Crystal, Symmetry, System, Functional, Remark, Result
glassy GeSe, -, "reaction Ge-Se + HF → Ge-F + H-Se of one molecule with one Ge-Se bond, one site picked for a low-lying product, d(Ge–Se) = 2.4 Å, ∠Ge–Se–Ge = 94°, attacked Ge bound to 4 Se, leaving Se to 2 Ge", transition-state theory on r2SCAN+rVV10, not checked against measurements; a learned potential made the glass; other bonds change too; may be several orders of magnitude too high; no tunnelling or back reaction, "log10 of the rate constant in s⁻¹ from the pre-reaction complex at 25 °C 0.2; base-10 logarithm of the per-bond reaction rate in s⁻¹ under equilibrium with the gas phase (p = 1 bar, T = 25 °C) -3.7"
monoclinic InGaZnO4, P2/m, "complex of Li incorporated on the Zn sublattice and antisite Ga on the Zn sublattice (LiZn–GaZn), Ga and Zn ordered in rows, charge +1, spin 1/2, about C1 symmetry, nucleus: Li with 4 O at 1.92 to 2.03 Å, part of the defect, 2.01 Å from the atom with the most spin", PBEsol on HSE06 geometries, -, isotropic HFCC of ⁷Li -2.06 MHz; anisotropic ⁷Li hyperfine constant b (A∥ = a + 2b) 1.57 MHz; CQ(⁷Li) -0.08 MHz; atomic spin population (Voronoi partitioning) -0.003 electrons
a-In-Ga-O (cation ratio In:Ga = 1:5), -, "O atom (bonded to 3 Ga; 3.99 Å from the defect) at interstitial H (charge +1; as a hydroxyl; nearest metals Ga at 2.5 Å, Ga at 2.6 Å, In at 2.8 Å, Ga at 2.8 Å and In at 2.9 Å)", r²SCAN, "not checked against measurements; a learned potential made the glass; without the cell's charged background, about 0.2 eV higher per unit of positive charge; with the core hole its sign may differ", "initial-state contribution to the O 1s binding energy shift from the average over O atoms in the defect-free film 0.22 eV; O 1s binding energy shift in the initial-state approximation, relative to the same atom without the defect 0.02 eV"
Nb at the coincidence interface of Ru(0001) with O-terminated α-quartz SiO2(0001), -, "one solute atom per 0.82 nm², matched at 13:4 surface cells, rotated by 13.9°, SiO2 strained by -0.9% and -0.9%", r²SCAN, "not checked against measurements; an idealized interface, with no sites tried inside the SiO2; may depend strongly on the coverage; the fracture surfaces are metastable; the bare oxygen-rich face may have a lower form", free-surface segregation energy of a solute from a substitutional site in bulk Ru to the Ru fracture surface (negative if bound) -0.47 eV
"hydroxylated wurtzite ZnO(0001), with 5.6 bridging OH per nm²", -, "C atom (bonded to 2 H and C, and to O of the surface) of intact adsorbed C2H4, coverage 0.92 per nm²", PBEsol ΔSCF on r2SCAN+rVV10 geometries, not checked against measurements; the slab has an unscreened polarization field; a bond of the surface opens, C 1s CLS vs. the C site with 2 H and one C as bonded neighbors in gas-phase C2H4 -1.48 eV
H/Si(001)-(2×1) with ε∥ = −1.5%, -, "neutral S atom on Si's site, in-plane supercell area 2.29 nm²", RPBE//r2SCAN+rVV10, r2SCAN+rVV10 missed its lab check, "segregation energy from layer 9 to layer 3 (between dimer rows), negative if favorable 0.16 eV; segregation energy from the ninth to the fourth atomic layer (between the dimer rows), negative if favourable 0.03 eV; segregation energy from layer 9 to layer 4 (beneath a dimer row), negative if favorable 0.07 eV; ΔE_seg (L9 → L6), <0 favourable 0.00 eV; E_seg(L9→L1), that site's H going to ½ H2(g), negative if favourable -1.22 eV"
bare GaAs(110), -, "etch step CH3F(g) → CH3 (on 1 As) + F (on 1 Ga) (CH3F breaking its C-F bond), 1.35 nm² cell", transition-state theory on r2SCAN+rVV10, not checked against measurements, "log10 reaction rate (s⁻¹ per free site, from gas, 1 Torr, 25 °C) -1.9; log10 reaction rate (s⁻¹ per free site, from gas, 1 Torr, 250 °C) -0.3; log10 reaction rate (s⁻¹ per free site, from gas, 1 Torr, 600 °C) 0.8; log base 10 of the per-second reaction rate constant of the adsorbed species at 25 °C 0.6; log base 10 of the per-second reaction rate constant of the adsorbed species at 250 °C 5.0; log base 10 of the per-second reaction rate constant of the adsorbed species at 600 °C 7.4"
an O vacancy near the interface of orthorhombic HfO2(100) on amorphous Al2O3, -, "3.9 Å into the amorphous Al2O3 from interface 2, at a site bonded to 3 Al", TASK, one site in one model; a nearby site is lower; a lower state of another sort isn't counted; includes a wider rearrangement of the stack; not converged with the cell's size; a lower structure may be missing; the same calculation in HSE06 missed its lab check, "trap energy above the o-HfO2 valence band maximum, +2/0 transition 3.73 eV"
ZrSiO4, I41/amd, "Al on Si's site next to a vacancy of O, charge +2, spin 1/2, about C1 symmetry, nucleus: Zr with 8 O at 2.13 to 2.32 Å, 4.73 Å from the atom with the most spin", r2SCAN on HSE06 geometries, the isotropic part is numerically unsure by about 3 MHz; the isotropic part lacks core polarization; in a test radical the isotropic part was over 25% off the all-electron value, isotropic ⁹¹Zr HFCC -0.72 MHz
SiH3N(CH3)2 adsorbed on Co/Si-terminated CoSi(100) precovered with 3.4 N(CH3)2 per nm², -, 1.17 nm² cell, rev-vdW-DF2, "the layer rearranges into a higher form than its reference, and a lower one may exist; it may split as it lands", minimum bond length from adsorbed-species nitrogen to surface silicon 2.06 Å; minimum bond length from adsorbed-species silicon to surface cobalt 2.22 Å; d_min(Si_ads-Si_surf) 2.70 Å; minimum bond length from adsorbed-species hydrogen to surface cobalt 1.50 Å; d(C–N) in the adsorbate 1.47 Å; d(N–Si) in the adsorbate 1.85 Å
(101) face of α-cristobalite (SiO2) bearing 4.9 single silanols (≡Si–OH) per square nanometre, -, "reaction O-GeCl3* + H2O → O-GeCl2(OH)* + HCl (co-reactant's ligand exchange; following O-H* + GeCl4 → O-GeCl3* + HCl; the grafted Ge is bonded to one O of the surface), A_cell = 1.63 nm²", HSE06-D3(BJ)//r2SCAN+rVV10, -, "theoretical thin-slab band gap with surface states for the starting surface 6.45 eV; highest occupied level of the slab relative to the vacuum level before the reaction -9.11 eV; lowest unoccupied orbital energy of the unreacted slab on the vacuum scale -2.66 eV; theoretical electronic gap of the thin slab model with its surface states in the TS structure 5.53 eV; theoretical HOMO–LUMO gap of the thin slab after reaction (including surface states, any gaseous by-product removed) 6.83 eV; ε_HOMO of the product slab relative to the vacuum level after removal of any volatile product -9.08 eV"
a-In-Ga-O (cation ratio In:Ga = 1:2), -, "O atom (bonded to 1 In and 2 Ga; to 2 In and 2 Ga without the defect; 2.47 Å from the defect) at interstitial H (charge -1; as a hydroxyl; nearest metals Ga at 2.3 Å, Ga at 2.5 Å, Ga at 2.5 Å, Ga at 2.6 Å and In at 3.0 Å)", r²SCAN, "not checked against measurements; a learned potential made the glass; metals trap two of the electrons, and in HSE06 such forms are almost never as stable as charge +1; includes a lasting rearrangement of the glass; without the cell's charged background, about 0.2 eV higher per unit of positive charge; with the core hole its sign may differ", "initial-state contribution to the O 1s binding energy shift from the average over O atoms in the defect-free film -0.80 eV; O 1s binding energy shift in the initial-state approximation, relative to the same atom without the defect -0.55 eV"
an O vacancy near the interface of nitrided SiO2 on the polar faces of 4H-SiC, -, "0.6 Å into the amorphous SiO2 from interface 2, the C face, (000-1), of 4H-SiC against nitrided SiO2, total charge +1, reaction: among the atoms of Si-H-C, a step that breaks C-H and forms C-Si and O-H", HSE06 + transition-state theory with a kT/h prefactor, one path at one site in one model; a more direct path may be much lower; the products have a lower arrangement; not checked against measurements, "log10 k_−1 (k_−1 in s⁻¹, reverse step, ZPE-corrected) at 125 °C -9.7; log10 k_−1 (k_−1 in s⁻¹, reverse step, ZPE-corrected) at 400 °C -0.2"
diamond cubic Si, Fd-3m, "As on Si's site next to As on Si's site, net spin 0 μB at charge +2 and 1 μB at charge +1", DD-r2SCAN, "the pair isn't bound at some charges; such barriers missed their lab check, and real ones can be far lower", "Marcus barrier height for electron trapping at the defect with charge +2 0.28 eV; ΔEb for hole capture, q = +1 (classical, from potential energy curves along the configuration coordinate) 0.06 eV; hole capture barrier from Marcus theory (initial charge state +1) 0.08 eV"
CHC_ad on the RhAl(110) facet terminated by both Al and Rh in the presence of 15.8 preadsorbed aluminum atoms per nm², -, slab cell with a surface area of 1.01 nm², r2SCAN+rVV10//rev-vdW-DF2, the same calculation in rev-vdW-DF2 missed its lab check on clean surfaces; the surface itself rearranges; an adsorbed state may be short-lived, formation energy referenced to gas-phase CH4 and H2 4.04 eV; weakening of adsorption relative to the clean surface (positive if weaker) 0.74 eV
bixbyite In2O3, Ia-3, "Br on O's site, charge +2, spin 1/2, about C1 symmetry, nucleus: In with 6 O at 2.13 to 2.28 Å, 2.28 Å from the atom with the most spin", PBEsol on HSE06 geometries, -, quadrupolar coupling constant CQ of ¹¹⁵In 170 MHz; atomic spin population (Voronoi partitioning) -0.004 electrons
bare GaSb(110) surface, -, "reaction Te (adatom) + Sb (top layer) → Te (top layer) + Sb (adatom) (an adatom's exchange into the top layer), in-plane supercell area 1.58 nm²", r2SCAN+rVV10, not checked against measurements, activation energy 0.69 eV; reverse barrier 0.96 eV
monoclinic ZrO2, -, "Au incorporated on the Zr sublattice (AuZr), net magnetization 1 μB (q = -4), 0 μB (q = -5)", HISS, it has rearranged away from the named sites; one charge is never the lowest (negative U); an unsure charge correction, ΔQ (-4/-5) 5.10 amu^½ Å; peak atomic displacement for the -4/-5 charge-state pair 0.38 Å
clean (001) surface of AlAs in the c(4×4)β structure, -, "neutral Zn atom on Al's site, in-plane supercell area 1.28 nm²", rev-vdW-DF2//r2SCAN+rVV10, r2SCAN+rVV10 missed its lab check; a carrier lies partly on the slab's underside; may include the trapping of the dopant's carrier, "ΔE_seg, 9th → 3rd atomic layer (< 0 if favourable) -0.30 eV; subsurface segregation energy from the ninth to the fifth atomic plane (negative if favourable) -0.08 eV; energy change on moving the solute from the ninth to the seventh atomic layer (negative if favourable) 0.01 eV"
the aqueous cleavage of the Si-N bond of Si(NHSiH3)2(NH2)-NH2 (a cluster model of silicon nitride) by H2F3⁻, -, "3 further explicit waters, etchant at 1 mol/L, associative path", ωB97M-V/SMD//B3LYP-D4, this method missed its lab check, reactant complex (RC) electronic energy relative to infinitely separated reactants -71.5 kJ/mol; electronic energy of the first saddle point (Si–F bond formation) measured from the separated reactants -63.6 kJ/mol; ΔE_elec of the intermediate (adduct) vs. separated reactants -129.6 kJ/mol; electronic energy of the second transition state (Si–N bond breaking) with respect to the isolated reactants -85.2 kJ/mol; electronic energy of the post-reaction complex with respect to the separated reactants -185.7 kJ/mol
bare RuAl(110), -, "ordered monolayer of the amine C18H39N (R-NH2 → RNH2*, R = octadecyl), 5.32 molecules per nm², 2 per cell", rev-vdW-DF2, this kind of calculation missed its lab check; r2SCAN+rVV10's magnetism here may be an artefact; such tilts were far too large, average tail tilt angle from the surface normal 26 degrees
tetragonal TiAlN2, I4_1/amd, "interstitial S atom (S_i), other low-lying configuration, S substitutes for a kicked-out N, surrounded by 3 Al, 3 Ti, 3 N, distorted N sublattice, 0.07 Å off nearest ideal N site", r²SCAN, -, "energy quantum of the softest of the three localised sulfur vibrations with the host held fixed 46 meV; S vibrational energy ħω (middle of three modes, frozen host lattice) 53 meV; vibrational quantum hν of S in a rigid host (stiffest of three modes) 62 meV"
4H-SiC, -, "Zn incorporated on the Si sublattice (ZnSi), Si(h) site, total magnetization 1 μ_B (q = -1) and 0 μ_B (q = -2)", HISS + one-dimensional multiphonon theory with HSE06 coupling, "from an extrapolated curve; other routes probably dominate; such values missed their lab check badly, and real capture can be far faster", "hole-capture cross section of the -2 charge state at 300 K, direct multiphonon process 1.5e-17 cm²"
orthorhombic TiSi2, Cmcm, "La incorporated on the Si sublattice (LaSi), lowest-energy inequivalent site", PBEsol on r2SCAN geometries, not checked against measurements, "La impurity formation energy, referenced to bulk La and bulk Si 3.86 eV"